Simulation summary

Q: What does r2SCAN meta-GGA give for RhAg2RbF6 (R-3, rhombohedral) (+0.8% biaxial strain in the (11-20) plane)?
A: The ε(0) is 6.1.

Q: What does PET-MAD-S 1.6 (machine-learned potential) give for ThSrI6 (R-3, rhombohedral)?
A: The mean atomic volume is 47.7 Å³ per atom.

Task: estimate the CAM-B3LYP result for Cd2AsI (I-42d, tetragonal).
Answer: mean atomic volume 34.7 Å³ per atom

Task: estimate the DFT (PBEsol) result for IrLiCs2Cl6 (Fm-3m, cubic).
Answer: electron effective mass 0.76 m0